Calculated properties

| Compound | Space group | Theory | ω_max(Γ) of the simulation cell [cm-1] |
|---|---|---|---|
| ZrTiPd2Si2 | P-4m2 | r²SCAN | 334.7 |